Calculated properties

1. ordered PtS$_{0.5}$Se$_{0.75}$Te$_{0.75}$, Sb$_{\mathrm{Te}}$ (site 1 of 3) in a sheet, on 1 of 6 sublattice sites: rVV10 ΔE$_{sub}$ -0.02 eV
2. InGa2Al3As6 (space group R3), Se substituting for As (site 2 of 4), 1 in 24: rev-vdW-DF2 (remark: doubtful: it includes the strain energy of another functional's geometry) ΔE$_{sub}$ 0.16 eV
3. BaB$_2$SnO$_6$ (space group R$\bar{3}$), substitutional vanadium impurity at the Sn site, on 1 of 4 sublattice sites: revTPSS (remark: doubtful: it includes the strain energy of another functional's geometry) ΔE$_{sub}$ -1.07 eV
4. In$_3$Ga$_3$N$_5$As (space group Cm), O$_{\mathrm{N}}$ (site 4 of 5), on 1 of 15 sublattice sites: MACE-MPA-0 (machine-learned potential) ΔE$_{sub}$ -2.47 eV
5. PdBiS (space group P2$_1$3), Cl$_{\mathrm{S}}$, on 1 of 8 sublattice sites: r2SCAN ΔE$_{sub}$ -0.18 eV
6. Ta$_2$Mo$_3$S$_5$Se$_5$ (space group P1), Cr$_{\mathrm{Mo}}$ (next to 4 S and 2 Se), on 1 of 6 sublattice sites: vdW-DF2 (remark: doubtful: it includes the strain energy of another functional's geometry) ΔE$_{sub}$ 0.91 eV
7. CV$_2$ (space group P$\bar{3}$m1), Se$_{\mathrm{C}}$, on 1 of 9 sublattice sites: PET-MAD-S 1.6 (machine-learned potential) ΔE$_{sub}$ 3.45 eV
8. CaMgScIn (space group F$\bar{4}$3m), Hf$_{\mathrm{Sc}}$, on 1 of 8 sublattice sites: SOGGA (remark: doubtful: it includes the strain energy of another functional's geometry) ΔE$_{sub}$ 1.11 eV
9. Ti$_2$CoCu$_3$Al$_2$ (space group Pm), Ga$_{\mathrm{Al}}$ (5-fold site), on 1 of 8 sublattice sites: r²SCAN+rVV10+SOC (remark: doubtful: it includes the strain energy of another functional's geometry) ΔE$_{sub}$ 0.09 eV
10. Ag$_2$CuPS$_4$ (space group I$\bar{4}$), Ge$_{\mathrm{P}}$, on 1 of 4 sublattice sites: LDA (remark: doubtful: it includes the strain energy of another functional's geometry) ΔE$_{sub}$ 0.05 eV
11. ordered Sn$_{0.4}$Ge$_{0.6}$ (space group C2/m), In$_{\mathrm{Ge}}$ (site 2 of 3), on 1 of 18 sublattice sites: r2SCAN ΔE$_{sub}$ 0.00 eV
12. Zr$_2$NbRh (space group P4/mmm), Pd$_{\mathrm{Rh}}$, on 1 of 8 sublattice sites: PBEsol ΔE$_{sub}$ 0.14 eV
13. SrV$_3$O$_7$ (space group Pmmn), Fe$_{\mathrm{V}}$ (10-fold site), on 1 of 12 sublattice sites: HSE06 ΔE$_{sub}$ 4.61 eV
14. Ti$_3$Co$_2$ (space group P4/mmm), Fe$_{\mathrm{Co}}$ (13-fold site), on 1 of 16 sublattice sites: PBEsol ΔE$_{sub}$ 0.00 eV
15. ordered Rb$_{1.5}$K$_{0.5}$NaBi (space group P3m1), Se$_{\mathrm{Bi}}$ (site 1 of 2), on 1 of 8 sublattice sites: r²SCAN+rVV10 (remark: doubtful: it includes the strain energy of another functional's geometry) ΔE$_{sub}$ -0.97 eV
16. Ba$_3$CaFe$_2$O$_9$ (space group P$\bar{3}$m1), In$_{\mathrm{Fe}}$, on 1 of 4 sublattice sites: r2SCAN (remark: doubtful) ΔE$_{sub}$ 2.01 eV